Computed values

Crystal  Space group  Functional  Total magnetic moment per atom [μB/atom]
MoRe3CN  No. 156  r²SCAN  0.00
Ba8In8O19  Cm  r²SCAN  0.00